additional tungsten atom in the amorphous Al<sub>3</sub>O<sub>3</sub>N matrix, q = 0, cell-to-cell mean by r2SCAN meta-GGA (remark: a learned potential made the glass; charge or spin leaves the guest in some cells; an electronic state is unsure) -> W Bader charge, transition-state configuration of migration 0.25 e, total magnetic moment at the transition state of migration 1 μ_B, d<sub>min</sub>(W–X), X = any atom, migration saddle point 1.90 Å, distortion energy of the amorphous matrix at the saddle point for migration 6.85 eV
amorphous Ti<sub>47</sub>N<sub>33</sub>O<sub>20</sub> with one Ti atom replaced by Re, arithmetic mean over sites by r2SCAN meta-GGA (remark: not checked against measurements; a learned potential made the glass; sites were chosen for an easy hop of the host's atom) -> binding energy to a neighboring Ti vacancy (positive = attractive) 0.02 eV
Ga dangling bond back-bonded to three N atoms near the interface of SiO<sub>2</sub> on the polar faces of Al<sub>0.25</sub>Ga<sub>0.75</sub>N, 0.6 Å into the Al0.25Ga0.75N from interface 1, the metal face, (0001), of Al0.25Ga0.75N against SiO2, total charge 0, reaction: among the atoms of Ga-Cl + H2O, a step that breaks Al-Cl and forms Al-O by HSE06 hybrid DFT (remark: one path at one site in one model; a more direct path may be much lower; not checked against measurements) -> reverse reaction barrier 1.84 eV
initially bare (110)-oriented rutile GeO<sub>2</sub> after replacement of 3.7 × 10¹⁴ O atoms/cm² with 2 F per atom removed, reaction O(surface) + F2(g) → 2 F(surface) + 1/2 O2(g), lateral cell area of 1.07 nm² by RPBE//r²SCAN+rVV10 (remark: not checked against measurements; sensitive to the slab's thickness) -> mean reaction energy between zero coverage and this coverage -3.80 eV
Al<sub>7</sub>BN<sub>8</sub> (Cm), substitutional Cr impurity at the B site, ordered alloy by r2SCAN meta-GGA -> nearest-neighbour Cr–N distance, charge state +3 1.75 Å, displacement of Cr from the lattice site in charge state +3 0.08 Å, nearest-neighbour Cr–N distance, charge state 0 1.98 Å, displacement of Cr from the lattice site in charge state 0 0.18 Å, nearest-neighbour Cr–N distance, charge state -1 2.04 Å, displacement of Cr from the lattice site in charge state -1 0.17 Å
additional beryllium atom in the amorphous Ru<sub>70</sub>Ta<sub>30</sub> matrix, largest-void insertion with ionic relaxation, mean of the per-site values by PBEsol on r²SCAN geometries (remark: not checked against measurements; a learned potential made the glass) -> E<sub>sol</sub> vs. bulk Be -0.52 eV
α-In<sub>2</sub>Se<sub>3</sub>-type monolayer of AlGaTe<sub>3</sub> (Te-Al-Te-Ga-Te from the bottom), the polar form is the one with its fourfold metal below, in a form with one fourfold metal, as in the reversed form, but sheared, on its own relaxed lattice by DFT-LDA (remark: not checked against measurements; rough, as the gap is nearly or fully closed; the gap closes away from the polar form, so it's sensitive to the k-mesh; the polar form is unstable) -> energy relative to the polar form -257.09 meV per 5-atom cell
SiC (F-43m), interstitial Li at the C core of the 90° Shockley partial, Burgers vector 1/6⟨112⟩, line along ⟨110⟩, glide plane (111), core structure: glide set, with the double-period reconstruction, one defect per 12.3 Å of line by r2SCAN meta-GGA (remark: this method missed its lab check in Si) -> binding energy to the dislocation in charge state +1 (positive = attractive) 0.88 eV
gas-phase dissociation As(OH)(OiPr)2 → As(OH)(OiPr) + OiPr by r²SCAN-D4//ωB97X-D3(BJ) (remark: not checked against measurements) -> BDE at 0 K 3.25 eV
reaction Ir(EtCp)(cod)* + O* → Ir(cyclo[CH2CH2CHCHCH2CHCHCH])(EtCp)* + OH* on Ir(100), cod: 1,5-cyclooctadiene by RPBE//rev-vdW-DF2 (remark: this method puts whole depositions too far uphill; an adsorbate's ring lies on the surface, and has nearly left its metal) -> reaction energy with each species adsorbed separately -1.62 eV
ordered In<sub>0.5</sub>Al<sub>0.5</sub>P (P-4m2), substitutional Be impurity at the Al site, atoms exchanged with reservoirs of the pure elements by HSE06 hybrid DFT (remark: not checked against measurements) -> ΔH<sub>f</sub> (E<sub>F</sub> = E<sub>VBM</sub> + E<sub>g</sub>/2) 0.99 eV, favoured charge state with the Fermi energy at the middle of the band gap -1 e, energy of formation for net charge 0 with the electron chemical potential at the VBM 1.93 eV, energy of formation for net charge -1 with the electron chemical potential at the VBM 2.13 eV
CH2C(C)CH2 adsorbed on Al/Cu-terminated η2-CuAl(001) (axes b < c < a) by rev-vdW-DF2 -> d(C_ads–Al_surf), shortest 1.92 Å, d(C_ads–Cu_surf), shortest 1.96 Å, d<sub>max</sub>(C-C) within the adsorbate 1.48 Å, C–H bond length in the adsorbate 1.10 Å
bare monoclinic HfO2(-111), surface Hf atom (bonded to 6 O, and to S of the adsorbate; 1.4 Å below the adsorbate-free surface's top heavy atom) beside intact adsorbed thiophene, coverage 0.76 per nm² by PBEsol ΔSCF on r²SCAN+rVV10 geometries (remark: its lab check passed, but had no case like this; less sure for a transition metal in a compound) -> Hf 4f7/2 core-level shift with respect to the substrate line 0.08 eV
bare monoclinic ZrO2(-111), ordered monolayer of the phosphonic acid C11H23O3P (R-PO(OH)2 → RPO3H* + H*, R = undec-10-enyl, H* on a surface anion), 2.25 molecules per nm², 1 per cell by BEEF-vdW on rev-vdW-DF2 geometries (remark: not checked against measurements; protons moved, so the layer isn't quite the equation's product) -> energy change per molecule on reaction of the gas with the uncoated surface (negative if energy is released) -3.38 eV
GaSb (F-43m) with Ge on 6.25% of the Sb sites (1.1×10²¹ cm⁻³), periodic array of neutral dopants, at the undoped r2SCAN+rVV10 lattice, no spin-orbit coupling by r2SCAN meta-GGA (remark: the same calculation in HSE06 missed its lab check) -> theoretical doping-induced band gap change between the host-like band edges -0.061 eV
a-GaZnO (Ga:Zn = 1:1), Ga atom (bonded to 4 O; 3.37 Å from the defect) at an O vacancy (charge +2; the missing O was bonded to 2 Ga and 1 Zn; nearest metals Ga at 2.0 Å, Ga at 2.1 Å, Zn at 2.5 Å, Ga at 3.3 Å and Ga at 3.4 Å) by HSE06 on r²SCAN geometries (remark: such values missed their lab check; a learned potential made the glass; the sign means little, as η is near 1) -> C_Q(⁷¹Ga) 12.5 MHz
alpha-quartz SiO<sub>2</sub>, vacancy–S defect pair (v<sub>Si</sub>–S<sub>O</sub>), charge -1, spin 1/2, about C1 symmetry, nucleus: O with 2 Si at 1.61 to 1.65 Å, 4.6 Å from the atom with the most spin by HSE06 hybrid DFT (remark: this charge is never the stable one) -> principal component of A(¹⁷O) with the smallest absolute value -1.50 MHz, ¹⁷O A-tensor eigenvalue of intermediate magnitude -1.61 MHz, ¹⁷O HFC principal value A<sub>ii</sub> (greatest in magnitude) -7.92 MHz, core contribution to the ¹⁷O Fermi contact term 1.58 MHz
Rh(EtCp)(chd) adsorbed on Rh(211) precovered with 7.9 NH per nm², 1.78 nm² cell, chd: 1,3-cyclohexadiene by r²SCAN+rVV10//rev-vdW-DF2 (remark: the same calculation in rev-vdW-DF2 missed its lab check on clean surfaces; the slab's lower magnetic state isn't used) -> adsorption energy ΔE<sub>ads</sub> (exothermic negative) -1.39 eV
amorphous Ta<sub>2</sub>O<sub>5</sub> surface with a coverage of 4.7 OH/nm², etch step HF(g) → F (on 1 Ta) + H (on 1 OH) (HF splitting its H-F bond, starting over Ta and O), periodic slab with a lateral area of 1.27 nm² by RPBE//r²SCAN+rVV10 (remark: not checked against measurements; one patch of a glass that a learned potential made; the surface is metastable, as it has a lower form) -> reaction barrier measured from the adsorbed initial state 0.69 eV, barrier height relative to the separated reactants -0.01 eV, reverse barrier height 0.15 eV
amorphous In-Ga-Zn oxide (In:Ga:Zn = 5:1:3), In atom (neighbours O at 2.14, 2.14, 2.14, 2.26, 2.33 and 2.45 Å; nearest metal Zn at 3.06 Å; 2.08 Å from the defect) at an O vacancy (charge +2; the missing O was bonded to 2 In and 2 Zn; nearest metals In at 2.1 Å, Zn at 2.4 Å, In at 2.5 Å, Zn at 2.7 Å and Zn at 2.9 Å) by LAK on r²SCAN geometries (remark: such values missed their lab check, which had only other elements; a learned potential made the glass; includes a lasting rearrangement of the glass) -> ¹¹⁵In quadrupolar coupling constant C_Q -221 MHz, electric-field-gradient (EFG) asymmetry η 0.61
ordered Hf<sub>0.5</sub>Zr<sub>0.5</sub>O<sub>2</sub> (Pc), Sr–Sc defect pair (Sr<sub>Hf</sub>–Sc<sub>Hf</sub>), polar orthorhombic phase, Hf and Zr in alternate (001) planes, charge 0, spin 1/2, about C1 symmetry, nucleus: O with 1 O at 2.08 Å, 2 Zr at 2.19 to 2.32 Å and 2 Hf at 2.20 to 2.25 Å, 2.08 Å from the atom with the most spin by PBEsol on HSE06 geometries (remark: a lower, rearranged state exists) -> ¹⁷O A<sub>iso</sub> -50.9 MHz, anisotropic ¹⁷O hyperfine coupling constant b (A∥ = a + 2b) -53.4 MHz, oxygen-17 quadrupole coupling constant (QCC) -4.85 MHz, spin density integrated over the atom's Voronoi cell 0.336 electrons
ligand-exchange pathway from RuHF<sub>4</sub> + SiH<sub>4</sub> to RuH<sub>2</sub>F<sub>3</sub> + SiH<sub>3</sub>F in the gas phase by r²SCAN-D4//ωB97X-D3(BJ) (remark: not checked against measurements; a species has a lower, rearranged form; a species is a high-lying doublet, not what would really form) -> enthalpy of reaction at 298 K 11.6 kJ/mol
bixbyite In<sub>2</sub>O<sub>3</sub>, Zr–Zn defect pair (Zr<sub>In</sub>–Zn<sub>In</sub>), ground-state configuration in each charge state by HSEsol (remark: not checked against measurements) -> V<sub>rel</sub> (q = 0) -4.6 Å3, min. slope of formation energy vs. (001) biaxial tensile strain across orientational variants of the defect, charge 0 44 meV/%, biaxial strain coefficient of the defect formation energy ((001) plane, tensile positive), highest value over all orientations, charge state 0 62 meV/%, minimum ∂E<sub>form</sub>/∂ε over orientations, uniaxial tension along [110] with lateral relaxation, charge state 0 13 meV/%, strain derivative of the defect formation energy for uniaxial stress along [110] (tensile strain positive), charge state 0, maximum over defect orientations 29 meV/%
F_O defect in a-In-Ga-O (In/Ga = 3/1), O site originally coordinated by four In atoms at 2.13, 2.21, 2.31 and 2.64 Å by HSE06 (relaxed in HSE06) (remark: a learned potential made the glass; not checked against measurements; one site in one model) -> Fermi level, counted upwards from the conduction band minimum, at which the ion takes two electrons and parts into a neutral O vacancy and a distant ion (charge +1) 1.41 eV
AlAs (F-43m), under (111)[-1-12] shear, all other stress components relaxed by r2SCAN meta-GGA (remark: past the first instability in r2SCAN) -> minimum phonon frequency over q-points commensurate with a small supercell at a shear strain of 31.5% (excluding acoustic modes at Γ, imaginary given as negative) -0.59 THz
AbC BcA-stacked parallel MgCl<sub>2</sub>-on-ZrS<sub>2</sub> heterobilayer, stacking notation starts at the bottom, capitals mark anions, common in-plane lattice imposed on the layers by rev-vdW-DF2 (remark: not checked against measurements) -> valence-band maximum (VBM) vs. vacuum above the slab -6.511 eV, CBM vs. vacuum (top surface) -5.433 eV
GaN, Li–As defect pair (Li<sub>Ga</sub>–As<sub>N</sub>), charge -1, spin 1/2, about C3v symmetry, nucleus: Li with 3 N at 1.96 Å, 1 As at 2.39 Å and 3 Ga at 2.64 Å, part of the defect, 2.39 Å from the atom with the most spin by r²SCAN on HSE06 geometries -> a<sub>iso</sub>(⁷Li) -3.72 MHz, axial component b of the ⁷Li hyperfine tensor (A∥ = A<sub>iso</sub> + 2b) 1.83 MHz, ⁷Li quadrupolar coupling constant C<sub>Q</sub> -0.38 MHz, spin density integrated over the atom's Voronoi cell 0.038 electrons
Sn<sub>4</sub>Ni<sub>3</sub> (C2/m), Ni3Sn4-type structure, axes b < c < a, β = 105°, in shear on (010) along [001], other stresses relaxed by RPBE (remark: the same calculation in r2SCAN missed its lab check) -> theoretical shear strength at the first true-stress peak 6.53 GPa
reactant-side complex in the gas-phase protolytic ligand exchange Zn(C<sub>2</sub>H<sub>5</sub>)<sub>2</sub> + (CH<sub>3</sub>)<sub>3</sub>CNH<sub>2</sub> → Zn((CH<sub>3</sub>)<sub>3</sub>CNH)(C<sub>2</sub>H<sub>5</sub>) + C<sub>2</sub>H<sub>6</sub>, 2S+1 = 1 by ωB97M-V//ωB97X-D3(BJ) (remark: not checked against measurements) -> enthalpy relative to the separated reactants at 298 K -47.7 kJ/mol
bare Ni(111), ordered monolayer of the alcohol C8H18O (R-OH → RO* + ½ H2, R = octyl), 5.5 molecules per nm², 2 per cell by rev-vdW-DF2 -> number of gauche dihedrals in the tail chains 0 per cell, average number of bonds anchoring the adsorbate to the surface 3 per molecule, mean bonding distance between oxygen in the molecule and nickel in the surface 1.98 Å
Ge_1 on Cu(110) by transition-state theory on RPBE with r²SCAN+rVV10's prefactor (remark: the same calculation in r2SCAN+rVV10 missed its lab check on barriers) -> hopping rate per path in the easiest direction at 25 °C 6.6e+07 s⁻¹, hopping rate per path in the easiest direction at 100 °C 5.5e+08 s⁻¹, hopping rate per path in the easiest direction at 250 °C 6.1e+09 s⁻¹, hopping rate per path in the easiest direction at 400 °C 2.3e+10 s⁻¹
ZnTe, substitutional Ir impurity at the Zn site by DD-RSH-CAM -> nearest-neighbour Ir–Te distance, charge state -1 2.56 Å, displacement of Ir from the lattice site in charge state -1 0.29 Å, nearest-neighbour Ir–Te distance, charge state -2 2.54 Å, displacement of Ir from the lattice site in charge state -2 0.19 Å